DFT results

Compound; Symmetry; Theory; ΔE_f [eV atom⁻¹]
hexagonal Ga4Ge3; P63/m; r2SCAN; 0.20
orthorhombic LiFeGeO4; C2221; r2SCAN+U; -1.90